DFT results

* amorphous InGaZnO_x (In/Ga/Zn molar ratio 5/1/6), Zn atom (bonded to 4 O; 3.27 Å from the defect) at an O vacancy holding one H (charge +1; as H on metal; the missing O was bonded to 1 In and 2 Zn; nearest metals Zn at 1.9 Å, Zn at 2.0 Å, In at 2.3 Å, Zn at 2.8 Å and Zn at 3.1 Å): DFT (r2SCAN) (remark: not checked against measurements; a learned potential made the glass; includes a lasting rearrangement of the glass; without the cell's charged background, about 0.2 eV higher per unit of positive charge; with the core hole its sign may differ) initial-state zinc 1s core-electron binding energy minus its mean value in the film without defects 0.01 eV, initial-state chemical shift of the Zn 1s XPS binding energy from the same atom's defect-free value 0.05 eV
* amorphous gallium zinc oxide with an atomic Ga:Zn ratio of 1:5, Zn atom (bonded to 4 O; 2.59 Å from the defect) at interstitial H (charge -1; as a hydroxyl; nearest metals Zn at 2.4 Å, Zn at 2.5 Å, Zn at 2.6 Å, Zn at 2.6 Å and Zn at 2.8 Å): DFT (r2SCAN) (remark: not checked against measurements; a learned potential made the glass; it may ionize in a larger cell; metals trap two of the electrons, and in HSE06 such forms are almost never as stable as charge +1; includes a lasting rearrangement of the glass; without the cell's charged background, about 0.2 eV higher per unit of positive charge; with the core hole its sign may differ) initial-state zinc 1s core-electron binding energy minus its mean value in the film without defects -0.20 eV, initial-state chemical shift of the Zn 1s XPS binding energy from the same atom's defect-free value -0.05 eV
* amorphous In-Ga-Zn oxide (In:Ga:Zn = 4:1:1), Zn atom (bonded to 5 O; to 6 O without the defect; 3.91 Å from the defect) at an O vacancy (charge +2; the missing O was bonded to 4 In; nearest metals In at 2.0 Å, In at 2.3 Å, In at 2.5 Å, In at 2.6 Å and In at 3.1 Å): DFT (r2SCAN) (remark: not checked against measurements; a learned potential made the glass; includes a lasting rearrangement of the glass; without the cell's charged background, about 0.2 eV higher per unit of positive charge; with the core hole its sign may differ) initial-state zinc 1s core-electron binding energy minus its mean value in the film without defects -0.16 eV, initial-state chemical shift of the Zn 1s XPS binding energy from the same atom's defect-free value 0.13 eV
* amorphous indium zinc oxide with an atomic In:Zn ratio of 1:5, Zn atom (bonded to 4 O; 3.50 Å from the defect) at interstitial H (charge +1; as a hydroxyl; nearest metals Zn at 2.4 Å, Zn at 2.4 Å, Zn at 2.5 Å, Zn at 2.6 Å and Zn at 2.7 Å): DFT (r2SCAN) (remark: not checked against measurements; a learned potential made the glass; includes a lasting rearrangement of the glass; without the cell's charged background, about 0.2 eV higher per unit of positive charge; with the core hole its sign may differ) initial-state zinc 1s core-electron binding energy minus its mean value in the film without defects -0.24 eV, initial-state chemical shift of the Zn 1s XPS binding energy from the same atom's defect-free value -0.07 eV
* amorphous InGaZnO_x (In/Ga/Zn molar ratio 1/1/4), Zn atom (bonded to 4 O; 3.91 Å from the defect) at an O vacancy holding one H (charge -1; as H on metal; the missing O was bonded to 1 In and 2 Zn; nearest metals Zn at 1.6 Å, Zn at 1.8 Å, In at 1.8 Å, Zn at 2.8 Å and In at 2.9 Å): DFT (r2SCAN) (remark: not checked against measurements; a learned potential made the glass; metals trap two of the electrons, and in HSE06 such forms are almost never as stable as charge +1; without the cell's charged background, about 0.2 eV higher per unit of positive charge; with the core hole its sign may differ) initial-state zinc 1s core-electron binding energy minus its mean value in the film without defects 0.23 eV, initial-state chemical shift of the Zn 1s XPS binding energy from the same atom's defect-free value -0.04 eV
* amorphous gallium zinc oxide with an atomic Ga:Zn ratio of 1:2, Zn atom (bonded to 4 O; 2.47 Å from the defect) at interstitial H (charge -1; as H on metal; nearest metals Zn at 1.6 Å, Zn at 1.7 Å, Zn at 2.3 Å, Zn at 2.5 Å and Ga at 2.9 Å): DFT (r2SCAN) (remark: not checked against measurements; a learned potential made the glass; usually not the lowest form at this charge; without the cell's charged background, about 0.2 eV higher per unit of positive charge; with the core hole its sign may differ) initial-state zinc 1s core-electron binding energy minus its mean value in the film without defects -0.37 eV, initial-state chemical shift of the Zn 1s XPS binding energy from the same atom's defect-free value -0.28 eV
* amorphous indium zinc oxide with an atomic In:Zn ratio of 1:1, Zn atom (bonded to 4 O; to 5 O without the defect; 2.21 Å from the defect) at an O vacancy (charge +2; the missing O was bonded to 3 In and 1 Zn; nearest metals In at 2.0 Å, Zn at 2.2 Å, In at 2.4 Å, In at 2.5 Å and In at 3.5 Å): DFT (r2SCAN) (remark: not checked against measurements; a learned potential made the glass; without the cell's charged background, about 0.2 eV higher per unit of positive charge; with the core hole its sign may differ) initial-state zinc 1s core-electron binding energy minus its mean value in the film without defects 0.22 eV, initial-state chemical shift of the Zn 1s XPS binding energy from the same atom's defect-free value -0.16 eV
* amorphous indium zinc oxide with an atomic In:Zn ratio of 1:2, Zn atom (bonded to 5 O; to 4 O without the defect; 2.52 Å from the defect) at interstitial H (charge -1; as a hydroxyl; nearest metals Zn at 2.4 Å, Zn at 2.5 Å, In at 2.9 Å, Zn at 3.0 Å and In at 3.1 Å): DFT (r2SCAN) (remark: not checked against measurements; a learned potential made the glass; it may ionize in a larger cell; metals trap two of the electrons, and in HSE06 such forms are almost never as stable as charge +1; includes a lasting rearrangement of the glass; without the cell's charged background, about 0.2 eV higher per unit of positive charge; with the core hole its sign may differ) initial-state zinc 1s core-electron binding energy minus its mean value in the film without defects 0.04 eV, initial-state chemical shift of the Zn 1s XPS binding energy from the same atom's defect-free value 0.16 eV
* low-density amorphous InGaZnO4 (5.53 g/cm³), Zn atom (bonded to 4 O; 3.95 Å from the defect) at interstitial H (charge +1; as a hydroxyl; nearest metals Ga at 2.3 Å, Zn at 2.3 Å, Zn at 2.7 Å, Ga at 2.8 Å and In at 3.0 Å): DFT (r2SCAN) (remark: not checked against measurements; a learned potential made the glass; without the cell's charged background, about 0.2 eV higher per unit of positive charge; with the core hole its sign may differ) initial-state zinc 1s core-electron binding energy minus its mean value in the film without defects -0.20 eV, initial-state chemical shift of the Zn 1s XPS binding energy from the same atom's defect-free value -0.38 eV
* amorphous indium zinc oxide with an atomic In:Zn ratio of 1:3, Zn atom (bonded to 4 O; 2.41 Å from the defect) at interstitial H (charge +1; as a hydroxyl; nearest metals Zn at 2.3 Å, Zn at 2.4 Å, In at 2.7 Å, Zn at 2.9 Å and Zn at 3.2 Å): DFT (r2SCAN) (remark: not checked against measurements; a learned potential made the glass; includes a lasting rearrangement of the glass; without the cell's charged background, about 0.2 eV higher per unit of positive charge; with the core hole its sign may differ) initial-state zinc 1s core-electron binding energy minus its mean value in the film without defects -0.07 eV, initial-state chemical shift of the Zn 1s XPS binding energy from the same atom's defect-free value 0.09 eV
* amorphous Ga-Zn oxide (Ga:Zn = 2:1), Zn atom (bonded to 4 O; 2.46 Å from the defect) at an O vacancy holding two H (charge +2; as one H on metal and a hydroxyl; the missing O was bonded to 2 Ga and 2 Zn; nearest metals Ga at 1.7 Å, Ga at 2.3 Å, Zn at 2.4 Å, Zn at 2.5 Å and Ga at 3.5 Å): DFT (r2SCAN) (remark: not checked against measurements; a learned potential made the glass; without the cell's charged background, about 0.2 eV higher per unit of positive charge; with the core hole its sign may differ) initial-state zinc 1s core-electron binding energy minus its mean value in the film without defects 0.36 eV, initial-state chemical shift of the Zn 1s XPS binding energy from the same atom's defect-free value 0.62 eV
* amorphous InGaZnO_x (In/Ga/Zn molar ratio 1/3/2), Zn atom (neighbours O at 1.95, 1.97 and 2.01 Å; H at 1.72 Å; nearest metal Zn at 2.89 Å; 1.7 Å from the defect) at an O vacancy holding two H (charge 0; as two H on metals; the missing O was bonded to 1 Ga and 3 Zn; nearest metals Zn at 1.7 Å, Zn at 2.0 Å, Ga at 2.3 Å, Zn at 2.9 Å and Ga at 3.2 Å): DFT (r2SCAN) (remark: not checked against measurements; a learned potential made the glass; with the core hole its sign may differ) initial-state zinc 1s core-electron binding energy minus its mean value in the film without defects 0.57 eV, initial-state chemical shift of the Zn 1s XPS binding energy from the same atom's defect-free value 0.55 eV